How well do first-principles methods describe α-Rh2O3?

Lattice constant a. Measurements give 5.11 Å (corundum type). Calculations give 5.102 Å with hybrid DFT (HSE06), 5.118 Å with DFT-PBEsol, 5.132 Å with SCAN, 5.176 Å with DFT-PBE, 5.139 Å with DFT (r2SCAN), 5.141 Å with revTPSS, 5.203 Å with revPBE, 5.067 Å with DFT (LDA), 5.105 Å with PBE0, 5.214 Å with RPBE, 5.182 Å with optB88-vdW, 5.09 Å with r2SCAN0, 5.134 Å with vdW-DF-cx and 5.127 Å with r2SCAN+D4.